DFT results

Formula & Symmetry & Case & Theory & Remark & Result \\
\hline
Sr2Pd3InGe4 & C222 & - & r²SCAN+SOC & - & density of states N(E) averaged over approximately EF ± 0.4 eV 0.404 states/eV per atom \\
YRh2Ga2 & - & film with its surfaces parallel to the (100) planes, film thickness ~8 Å, plane indexed on the ordered lattice, Al replacing the outermost Ga atoms & HSE06 & - & computed band gap Eg 0.00 eV \\
ScSbSeTe2 & C2/m & neutral Te vacancy (next to 3 Sb), 30-atom cell, from the pure elements & r²SCAN & doubtful: it includes the strain energy of another functional's geometry & defect formation enthalpy ΔHf 1.30 eV \\
Ta3AlC & Cmcm & - & r²SCAN & - & density of states N(E) averaged over approximately EF ± 0.4 eV 0.355 states/eV per atom \\
YScO3 & Pmn21 & - & MACE-MPA-0 (machine-learned potential) & - & mixing energy relative to Sc2O3 and Y2O3 in the Pnma structure 34.81 meV atom⁻¹ \\
Tl2Sn2S3 & C2/c & Ga substituting for Sn, 1 in 8 & MGGAC & - & computed largest energy gap near the Fermi level 1.047 eV; computed E_gap (HOMO-LUMO) 0.000 eV \\
W2Sn2Te5S3 & P1 & - & r²SCAN+rVV10 & - & density of states N(E) averaged over approximately EF ± 0.4 eV 0.395 states/eV per atom; Hill shear modulus 11.11 GPa; Young's modulus (Voigt–Reuss–Hill average) 29.18 GPa; ω_max(Γ) of the simulation cell 327.9 1/cm; mixing energy relative to WSnTe4 and WSnS4 in the Cm structure -1.128 meV atom⁻¹; νH 0.313 \\
InAu2Bi & Cm & - & r²SCAN & - & density of states N(E) averaged over approximately EF ± 0.4 eV 0.354 states/eV per atom \\